Calculated properties

| Compound | Space group | System | Functional | Remark | Result |
|---|---|---|---|---|---|
| Ba₂Bi | I4/mmm, #139 | (112) surface | GGA-PBEsol | - | specific surface energy 0.4 J m⁻² |
| Ba2Cd3O5 | C2/m | - | r²SCAN | - | bulk elastic modulus 99 GPa |
| Ra₂AuI₃ | P2₁/m, #11 | - | r²SCAN+rVV10 | - | calculated bandgap energy 1.9 eV |
| Mn10AlSi9N20 | P1 | - | r²SCAN | - | bulk elastic modulus 190 GPa |
| Tl₂Si₄O₉ | P6₃/m, #176 | - | r²SCAN | - | bulk elastic modulus 104 GPa |
| tetragonal Pt₃Al | P4/mbm, #127 | - | r²SCAN | - | G-modulus 83 GPa; modulus of elasticity in tension 224 GPa |
| Hf₃Pt₃In₂Sb | Imm2, #44 | - | r²SCAN | - | G-modulus 49 GPa; modulus of elasticity in tension 133 GPa |
| ordered Mg₀.₂₅Zn₀.₇₅S | P4̄3m, #215 | - | r²SCAN+rVV10 | - | volume 20 A^3/atom |
| Ca3MoO6 | P21/c | - | r²SCAN | - | G-modulus 67 GPa; modulus of elasticity in tension 172 GPa |
| Cs7CaTe5F23 | P-1 | - | HSE06 | - | calculated smallest direct gap 2.51 eV |
| Sr4NiO6 | R-3c | - | HSE06 | - | calculated bandgap energy 2.9 eV |
| barium aluminum tantalate | Fm3̄m, #225 | - | HSE06 | - | calculated bandgap energy 5.2 eV |
| K₂AcF₅ | Cmcm, #63 | - | HSE06 | - | calculated bandgap energy 8.0 eV |
| ordered K₀.₅Li₀.₅Ba₀.₅Ca₀.₅H₃ | F4̄3m, #216 | - | r²SCAN | - | E_form -0.5 eV/atom |
| Sr₄Ta₆O₁₉ | I23, #197 | - | r²SCAN | - | net magnetization 0.0 μ_B/atom |
| Ir₄Cu₂Ga₉ | P31m, #157 | nonmagnetic calculation | r²SCAN | - | ρ 10.79 g cm⁻³; atomisation energy per atom 4.50 eV/atom; density of states at the Fermi energy 0.256 per eV per atom |
| SnGeTe2 | R3m | (10-17) surface | r²SCAN+rVV10 | - | specific surface energy 0.3 J m⁻² |
| Ta2CN | P63/mmc | - | r²SCAN | - | net magnetization 0.0 μ_B/atom |
| Y₆Mg₃O₂N₂Se₆F₂ | P1̄, #2 | (12̄2) surface | r²SCAN+rVV10 | - | specific surface energy 0.8 J m⁻² |
| Al₃O₃(BO₃) | Pm, #6 | Hᵢ | r²SCAN | - | binding energy E_b of one inserted H atom -2.21 eV; volume occupied by a single inserted H atom 0.2 Å3; H-induced change in net cell magnetic moment (one atom added) 1 μ_B |
| LiZn₆Mo₁₆TcO₅₆ | P1, #1 | - | r²SCAN | the magnetic order is undecided | net magnetization 0.1 μ_B/atom |
| Bi₂PdO₄ | P4/ncc, #130 | (001) surface | r²SCAN | - | ionization potential (IP) 4.6 eV |
| LuScAs2 | P63mc | - | r²SCAN | - | ρ 6.97 g cm⁻³; formation energy ΔE_cp relative to the most competing phases 56 meV per atom; atomisation energy per atom 5.11 eV/atom; density of states at the Fermi energy 0.10 per eV per atom |
| aluminum selenide | Imm2, #44 | (100) surface | r²SCAN | - | specific surface energy 0.5 J m⁻² |
| GeV₂O₆ | C2/m, #12 | - | r²SCAN+U | - | ρ 4.93 g cm⁻³ |
| ScAg₁₂ | Im3̄, #204 | - | r²SCAN | - | volume 18 A^3/atom |
| La7Mn5Os4O24 | P1 | - | r²SCAN | - | volume 13 A^3/atom |
| SrFeN₂ | P1̄, #2 | - | HSE06 | - | calculated bandgap energy 1.0 eV |
| Mo3N4 | Pm-3m | (211) surface | GGA-PBEsol | perhaps lowered by a distortion | specific surface energy 1.2 J m⁻² |
| Na7O2(PO4) | Cc | (010) surface | GGA-PBEsol | - | specific surface energy 0.6 J m⁻² |
| Sr₃Ti₄O₁₁ | Cccm, #66 | - | r²SCAN+U | - | ρ 4.90 g cm⁻³; formation energy ΔE_cp relative to the most competing phases 15 meV per atom |
| Ga15AlSn7SiO40 | Pm | - | r²SCANh | - | ρ 5.75 g cm⁻³ |